r²SCAN gives HfZrMoPd in P4mm an avg. Bader vol. (Hf) of 14.7 Å³, an avg. Bader vol. (Zr) of 14.7 Å³, an avg. Bader vol. (Mo) of 21.5 Å³ and an avg. Bader vol. (Pd) of 22.3 Å³.

r²SCAN predicts that NaCa3IrO6 in R-3c has an avg. Bader vol. (Na) of 7.5 Å³, an avg. Bader vol. (Ca) of 11.7 Å³, an avg. Bader vol. (Ir) of 10.9 Å³ and an avg. Bader vol. (O) of 13.9 Å³.

r²SCAN predicts that CaY4Rh5 in P4/mmm has an avg. Bader vol. (Ca) of 13.1 Å³, an avg. Bader vol. (Y) of 14.4 Å³ and an avg. Bader vol. (Rh) of 25.7 Å³.

r²SCAN gives AgAuCd2 in Fm-3m an avg. Bader vol. (Ag) of 18.4 Å³, an avg. Bader vol. (Au) of 22.5 Å³ and an avg. Bader vol. (Cd) of 17.0 Å³.

r²SCAN predicts that NbMoSi in P-62m has an avg. Bader vol. (Nb) of 14.1 Å³, an avg. Bader vol. (Mo) of 16.3 Å³ and an avg. Bader vol. (Si) of 15.7 Å³.

r²SCAN gives Ca2Ag5Zn in Cmcm an avg. Bader vol. (Ca) of 15.0 Å³, an avg. Bader vol. (Ag) of 24.1 Å³ and an avg. Bader vol. (Zn) of 25.2 Å³.

r²SCAN gives Th2OsInPb in P21/m an avg. Bader vol. (Th) of 25.5 Å³, an avg. Bader vol. (Os) of 30.1 Å³, an avg. Bader vol. (In) of 24.4 Å³ and an avg. Bader vol. (Pb) of 33.0 Å³.

r²SCAN predicts that Sc4RhInGa2 in R-3m has an avg. Bader vol. (Sc) of 11.8 Å³, an avg. Bader vol. (Rh) of 27.8 Å³, an avg. Bader vol. (In) of 28.5 Å³ and an avg. Bader vol. (Ga) of 24.6 Å³.